DFT results

With DFT-HSE06, we obtain for MnB (space group Cmcm) (+0.8% isotropic strain within the (010) plane) a calculated band gap of 0.00 eV. As measured, unstrained MnB (Pnma) has a band gap of 0 eV (a metal, no gap).
With HSE06+D3, we obtain for Hf4SnS5Se5 (space group P3m1) a calculated band gap of 0.94 eV.
Calculations on C₆F₄Br₂ (space group P2₁/c) (fixed C₆F₄I₂ cell) with HSE06+D3(BJ) yield a calculated band gap of 4.42 eV.
With DFT-HSE06, we obtain for 4BS (Pb₅SO₈) (-2% isotropic strain within the (001) plane) a calculated band gap of 3.31 eV.
With optB88-vdW, we obtain for Cd₃SnSeTe₃ (space group R3m) (fixed Mg₃SnSeTe₃ cell) a calculated band gap of 0.00 eV.
Calculations on C₂₀H₁₆Br₂ (space group P1̄) (+1.5% isotropic strain within the (001) plane) with HISS yield a calculated band gap of 4.59 eV.
With DFT-HSE06, we obtain for orthorhombic BaSiO₃ a calculated band gap of 6.30 eV.
With DFT-HSE06, we obtain for Cd₂Zn₆S₅Te₃ (space group P3m1) a calculated band gap of 0.63 eV.
With DFT-PBEsol, we obtain for La₂MnZnAs₂Se₂ (space group P4̄m2) (remark: not the ground state) a calculated band gap of 0.00 eV.
Calculations on B₅P₂AsSb₂ (space group P1) (P1-type order, 67% pairs of dissimilar atoms) with DD-RSH-CAM yield a calculated band gap of 1.55 eV.
Calculations on Au₂C₂N₂TeSe (space group P3m1) with DFT-HSE06 yield a calculated band gap of 0.19 eV.
With DFT-HSE06, we obtain for BaAgBiTe₃ (space group P2₁/m) a calculated band gap of 1.29 eV.